Simulation summary

ZrO2 in the polar orthorhombic Pca2_1 structure with Sr replacing 3.12% of the cations and O vacancies on 1.56% (compensating) and 3.12% (uncompensated) of the O sites, stress-free, one quasi-random Zr31SrO61 cell | r²SCAN+rVV10 | mean BEC of Sr: 2.81 e | mean BEC of Zr: 5.25 e | mean BEC of O: -2.71 e